O diffusion along the Σ5 (210)[001] symmetric tilt grain boundary in bcc Mo; DFT (PBEsol) (remark: the same calculation in r2SCAN missed its lab check); segregation energy relative to the most stable site in bulk Mo (negative = favourable) -2.63 eV